Computed values

rev-vdW-DF2 gives SiH₃N(CH₃)₂ on Si-terminated C54 TiSi₂(111) with a preadsorbed titanium density of 17.6 × 10¹⁴ atoms/cm² (surface cell area 1.36 nm²) (remark: the program warned about an electronic state; an adsorbed state may be short-lived; it may split as it lands) a shortest interfacial N–Ti bond, adsorbate N to surface Ti of 2.15 angstrom, a shortest interfacial Si–Ti bond, adsorbate Si to surface Ti of 2.59 angstrom, a shortest interfacial H–Ti bond, adsorbate H to surface Ti of 1.97 angstrom, a length of the longest C-N bond within the adsorbed species of 1.47 angstrom, a N-Si bond length of the adsorbed species of 1.93 angstrom and a length of the longest Si-H bond within the adsorbed species of 1.81 angstrom.